When the reaction N-AlMe2* + NH2 → N-AlMe(NH2)* + Me (ligand's substitution by a radical; following N-H* + AlMe3 → N-AlMe2* + CH4; the grafted Al is bonded to one N and one NH2 of the surface) on AlN(101̄0) with NH₂ on every surface Al and H on every surface N, one per atom (A = 0.93 nm² per surface cell) is calculated with transition-state theory on rev-vdW-DF2//r²SCAN+rVV10 (remark: not checked against measurements), the base-10 logarithm of the rate constant (s⁻¹) at 300 °C, with the adsorbed state as the initial state is 4.7 and the base-10 logarithm of the rate constant (s⁻¹) at 400 °C, with the adsorbed state as the initial state is 5.8.
When the reaction C(CH3)3* → H* + CH2C(CH3)2(g) (β-hydride elimination; the group's β H atom goes to the As atom that bore the alkyl) at two atoms of one trimer (As-C(CH3)3 and bare As) on otherwise clean GaAs(111)B-2×2 (A = 1.66 nm² per surface cell) is calculated with transition-state theory on rev-vdW-DF2//r²SCAN+rVV10 (remark: not checked against measurements; other bonds change too), the log10 of the rate constant in s⁻¹ from the start of the path at 400 °C is 6.7, the log10 of the rate constant in s⁻¹ from the start of the path at 550 °C is 8.1 and the log10 of the rate constant in s⁻¹ from the start of the path at 700 °C is 9.2.
We ran transition-state theory on rev-vdW-DF2//r²SCAN+rVV10 on the etch step (*C)SiH3 + *Si-H → *C-*Si + SiH4(g), where the two that stay were already bonded before the step (SiH4 leaving, with a neighbour's H; once the site has reacted with 2 H2) on H-terminated 4H-SiC(0001) (one H per surface Si atom) (simulation cell of 0.98 nm²) (remark: r2SCAN+rVV10 missed its lab check on barriers; on the hexagonally stacked one of this polytype's two terraces) and found that its decadic logarithm of the rate coefficient in s⁻¹ for passage over the barrier at 25 °C is -5.3, its decadic logarithm of the rate coefficient in s⁻¹ for passage over the barrier at 250 °C is 2.8 and its decadic logarithm of the rate coefficient in s⁻¹ for passage over the barrier at 600 °C is 7.2.
We ran transition-state theory on rev-vdW-DF2//r²SCAN+rVV10 on the reaction AsH2C(CH3)3(g) → AsHC(CH3)3* + H* (dissociative adsorption; AsHC(CH3)3 goes to the Ga atom and H to the P atom) at two bonded surface atoms (bare Ga and bare P) on clean GaP(110) (1.25 nm² cell) (remark: r2SCAN+rVV10 missed its lab check on barriers) and found that its log_10 k(400 °C) for barrier crossing by the adsorbed reactant (k in s⁻¹) is 6.0, its log_10 k(550 °C) for barrier crossing by the adsorbed reactant (k in s⁻¹) is 7.3 and its log_10 k(700 °C) for barrier crossing by the adsorbed reactant (k in s⁻¹) is 8.2.
We ran transition-state theory on HSE06-D3(BJ)//r²SCAN+rVV10 with a ωB97M-V cluster correction on the etch step (*O)2Si(OH)2 + H2O(g) + H2O(g) → (*O)Si(OH)3 + *OH + H2O(g) (H2O breaking the Si-O back bond, with a second H2O as the proton's relay; once the site has reacted with 1 H2O) on α-cristobalite SiO2(101) with 4.9 NH2 per nm² (1.63 nm² cell) (remark: r2SCAN+rVV10 missed its lab check on barriers; a higher saddle may lie on the way; a lower path may exist; the products lie above the transition state; the surface is metastable, as it has a lower form) and found that its log10 of the forward rate constant (s⁻¹) at 25 °C, starting from the adsorbed reactant is -7.3, its log10 of the forward rate constant (s⁻¹) at 250 °C, starting from the adsorbed reactant is 0.2 and its log10 of the forward rate constant (s⁻¹) at 600 °C, starting from the adsorbed reactant is 4.1.
When the etch step (*Ge)2GeCl2 → the surface without it + GeCl2(g) (GeCl2 leaving; once the site has reacted with 1 HCl) on Ge(100)-(2×1), with one H on each dimer atom (1.28 nm² cell) is calculated with transition-state theory on HSE06-D3(BJ)//r²SCAN+rVV10 with a ωB97M-V cluster correction (remark: r2SCAN+rVV10 missed its lab check on barriers; the products lie above the transition state; the saddle may be that of another motion), the decadic logarithm of the rate coefficient in s⁻¹ for passage over the barrier at 25 °C is -23.3, the decadic logarithm of the rate coefficient in s⁻¹ for passage over the barrier at 250 °C is -6.9 and the decadic logarithm of the rate coefficient in s⁻¹ for passage over the barrier at 600 °C is 1.8.
We ran transition-state theory on rev-vdW-DF2//r²SCAN+rVV10 on the reaction SiH3* → SiH2* + H* (decomposition of an adsorbed fragment; the group's H moves to a surface Si atom that is two bonds from its site) at the two atoms of one dimer (Si-SiH3 and Si-H) on otherwise clean Si (001)-2×1 surface with +3.0% in-plane lattice strain (A = 2.51 nm² per surface cell) (remark: r2SCAN+rVV10 missed its lab check on barriers; a bare dimer is flat rather than buckled in some state; a spin crossing wasn't calculated; on this stretched face a flat dimer may be lower; this method's largest rise lies between other states) and found that its log10 of the rate constant in s⁻¹ from the start of the path at 400 °C is 6.4, its log10 of the rate constant in s⁻¹ from the start of the path at 600 °C is 7.7, its log10 of the rate constant in s⁻¹ from the start of the path at 800 °C is 8.6 and its log10 of the rate constant in s⁻¹ from the start of the path at 1000 °C is 9.2.
When the reaction O-H* + O-AlMe2* → (O)2AlMe* + CH4 (later ligand exchange; following O-H* + AlMe3 → O-AlMe2* + CH4; the grafted Al is bonded to one O and one OH of the surface) on amorphous Ta2O5 with 4.7 OH per nm² (1.27 nm² cell) is calculated with transition-state theory on rev-vdW-DF2//r²SCAN+rVV10 (remark: r2SCAN+rVV10 missed its lab check on barriers; one patch of a glass that a learned potential made), the common logarithm of the reaction rate constant over the barrier (s⁻¹) at T = 100 °C is 0.5, the common logarithm of the reaction rate constant over the barrier (s⁻¹) at T = 200 °C is 3.0, the common logarithm of the reaction rate constant over the barrier (s⁻¹) at T = 300 °C is 4.6 and the common logarithm of the reaction rate constant over the barrier (s⁻¹) at T = 400 °C is 5.7.
We ran transition-state theory on ωB97M-V//r²SCAN+rVV10 on the ligand transfer F* + AlCl(CH3)2 → CH3* + AlFCl(CH3), which hands CH3 to a top Al atom (originally bonded to 2 O and 2 F; already with 2 CH3 in place of as many F) on α-Al₂O₃(0001) slab with a fluorinated surface holding 10.2 F per nm² (surface area of 1.37 nm² per cell) (remark: r2SCAN+rVV10 missed its lab check on barriers; a lower path may exist; the barrier may be largely the molecule's release from another site; the products lie above the transition state; the starting surface has a lower form) and found that its base-10 logarithm of the forward rate constant in s⁻¹ at 150 °C, with the adsorbed state as the initial state is -20.4, its base-10 logarithm of the forward rate constant in s⁻¹ at 250 °C, with the adsorbed state as the initial state is -14.3 and its base-10 logarithm of the forward rate constant in s⁻¹ at 350 °C, with the adsorbed state as the initial state is -10.1.
When the reaction SiH2Cl2(g) → SiHCl2* + H* (dissociative adsorption) at the two atoms of one dimer (bare Si and bare Si) on clean Si(001)-2×1, with one As atom just under the site (2.36 nm² cell) is calculated with transition-state theory on HSE06-D3(BJ)//r²SCAN+rVV10 (remark: r2SCAN+rVV10 missed its lab check on barriers; its electronic state is in doubt), the base-10 logarithm of the rate constant (s⁻¹) at 400 °C, with the adsorbed state as the initial state is 8.2 and the base-10 logarithm of the rate constant (s⁻¹) at 600 °C, with the adsorbed state as the initial state is 9.0.
We ran transition-state theory on r²SCAN+rVV10 on the etch step *RuF + *F → RuF2(g) (the Ru is an adatom, and takes F from the terrace) on RuAl(110) with 1.0 F per nm² on its terrace (1.00 nm² cell) (remark: not checked against measurements; r2SCAN+rVV10's magnetism here may be an artefact; the products lie above the transition state) and found that its log10(k [s⁻¹]) of the activated step at 25 °C is -5.4, its log10(k [s⁻¹]) of the activated step at 250 °C is 2.2 and its log10(k [s⁻¹]) of the activated step at 600 °C is 6.2.
We ran transition-state theory on HSE06-D3(BJ)//r²SCAN+rVV10 on the reaction CH3* + H* → CH4(g) (recombinative desorption) at two bonded surface atoms (B-CH3 and N-H) on otherwise uncovered (101̄0) surface of GaN (A = 1.32 nm² per surface cell) (remark: r2SCAN+rVV10 missed its lab check on barriers) and found that its common logarithm of the reaction rate constant over the barrier (s⁻¹) at T = 700 °C is 2.9, its common logarithm of the reaction rate constant over the barrier (s⁻¹) at T = 900 °C is 4.7 and its common logarithm of the reaction rate constant over the barrier (s⁻¹) at T = 1100 °C is 6.0.
We ran transition-state theory on rev-vdW-DF2//r²SCAN+rVV10 on the reaction O-H* + SiMe3(NHSiMe3) → O-SiMe3* + SiMe3(NH2) (first ligand exchange) on amorphous InGaZnO₄ surface with 6.9 OH groups per square nanometer (in-plane supercell area of 1.16 nm²) (remark: r2SCAN+rVV10 missed its lab check on barriers; one patch of a glass that a learned potential made) and found that its log_10 k(100 °C) for barrier crossing by the adsorbed reactant (k in s⁻¹) is -2.7, its log_10 k(200 °C) for barrier crossing by the adsorbed reactant (k in s⁻¹) is 0.4, its log_10 k(300 °C) for barrier crossing by the adsorbed reactant (k in s⁻¹) is 2.3 and its log_10 k(400 °C) for barrier crossing by the adsorbed reactant (k in s⁻¹) is 3.7.
When the reaction N-Si(SiCl3)(NH2)2* + NH3 → N-Si(NH2)3* + SiHCl3 (co-reactant's ligand exchange; following N-H* + Si2Cl6 → N-Si(SiCl3)Cl2* + HCl and then N-Si(SiCl3)Cl2* + NH3 → N-Si(SiCl3)Cl(NH2)* + HCl and then N-Si(SiCl3)Cl(NH2)* + NH3 → N-Si(SiCl3)(NH2)2* + HCl; the grafted Si is bonded to one NH of the surface; SiCl3 = trichlorosilyl) on β-Si₃N₄(0001) terminated with 6.0 NH₂ and 6.0 NH groups per nm² (in-plane supercell area of 1.50 nm²) is calculated with transition-state theory on HSE06-D3(BJ)//r²SCAN+rVV10 (remark: r2SCAN+rVV10 missed its lab check on barriers), the log_10 k(300 °C) for barrier crossing by the adsorbed reactant (k in s⁻¹) is 4.5 and the log_10 k(400 °C) for barrier crossing by the adsorbed reactant (k in s⁻¹) is 5.4.
We ran transition-state theory on HSE06-D3(BJ)//r²SCAN+rVV10 on the reaction O-AlMe(OiPr)* + H2O → O-Al(OH)(OiPr)* + CH4 (co-reactant's ligand exchange; following O-H* + AlMe2(OiPr) → O-AlMe(OiPr)* + CH4; the grafted Al is bonded to one O and one OH of the surface) on hydroxyl-covered (0001) face of hexagonal La₂O₃ with an areal density of 10.0 OH nm⁻² (A = 1.20 nm² per surface cell) (remark: r2SCAN+rVV10 missed its lab check on barriers) and found that its base-10 logarithm of the rate constant (s⁻¹) at 300 °C, with the adsorbed state as the initial state is 2.3 and its base-10 logarithm of the rate constant (s⁻¹) at 400 °C, with the adsorbed state as the initial state is 3.8.
We ran transition-state theory on HSE06-D3(BJ)//r²SCAN+rVV10 on the ligand transfer Cl* + Zn(C2H5)2 → C2H5* + ZnCl(C2H5), which hands C2H5 to a top Cu atom (originally bonded to 3 Cl) on CuCl(110) surface (surface area of 1.60 nm² per cell) (remark: r2SCAN+rVV10 missed its lab check on barriers; the products lie above the transition state; the saddle may be that of another motion; the whole slab distorted, so it may not be the real surface) and found that its base-10 logarithm of the forward rate constant in s⁻¹ at 150 °C, with the adsorbed state as the initial state is 3.5, its base-10 logarithm of the forward rate constant in s⁻¹ at 250 °C, with the adsorbed state as the initial state is 5.3 and its base-10 logarithm of the forward rate constant in s⁻¹ at 350 °C, with the adsorbed state as the initial state is 6.5.